First-principles data

Compound; Symmetry; System; Functional; Largest phase-matched effective d at 532 nm [pm/V]; Phase-matched d²/n³ at 532 nm [pm²/V²]; Powder's d at 532 nm [pm/V]; Largest d for like polarisations at 532 nm [pm/V]
RbHSO4; P1; wavelength: 532; at 532 nm, r2SCAN carried to HSE06's gap by Miller's rule; 0.53; 0.085; 0.58; 1.01